DFT results

When Ce2Se2BrCl (space group P-4m2) (+1% uniaxial strain along [001]) is calculated with OFR2 (remark: doubtful: the average over energy may be far from the value at the Fermi level itself, and can even change the other way), the density of states within about 0.2 eV of the Fermi level is 1.750 states/eV per atom.

We ran DFT (r2SCAN) on FeCo2Ga (space group Fm-3m) (-0.8% biaxial strain in the (001) plane) and found that its density of states within about 0.2 eV of the Fermi level is 0.373 states/eV per atom, its mean Fermi velocity is 5.107 10⁵ m/s, its spin polarisation near the Fermi level is -1.77 %, its largest spin moment on one atom is 2.908 μB, its energy relative to the unstrained cell is 1.271 meV/atom and its mean in-plane stress, positive in tension is -2.048 GPa.

When CoCu7 (space group P-6m2) is calculated with BLYP, the density of states within about 0.2 eV of the Fermi level is 0.694 states/eV per atom, the spin polarisation near the Fermi level is -54.95 % and the largest spin moment on one atom is 1.154 μB.

When GaSe (space group Fm-3m) is calculated with DFT-LDA, the density of states within about 0.2 eV of the Fermi level is 0.389 states/eV per atom and the mean Fermi velocity is 10.45 10⁵ m/s.